First-principles data

crystal	space group	method	result
Na3Bi2MnS6	C2/m	r2SCAN	mean Bader basin volume (Na) 9.5 Å³; mean Bader basin volume (Bi) 21.5 Å³; mean Bader basin volume (Mn) 10.8 Å³; mean Bader basin volume (S) 30.7 Å³
Np3PN6	Cmc21	r2SCAN	net magnetic moment 0.80 μB per atom
LaMnAgSi2	I-4m2	r2SCAN	mean Bader charge (La) 1.51 e; mean Bader charge (Mn) 0.52 e; mean Bader charge (Ag) -0.54 e; mean Bader charge (Si) -0.75 e
Na5CeO5	C2/m	r2SCAN	formation energy -2.01 eV per atom